CuScO2 in C2/m by DFT-r2SCAN -> lattice constant a 5.584 Å, lattice constant b 3.224 Å, lattice constant c 5.996 Å, density 4.547 g/cm³, mean distance to the nearest neighbour 1.902 Å, mean distance from Sc to its 6 nearest neighbours 2.123 Å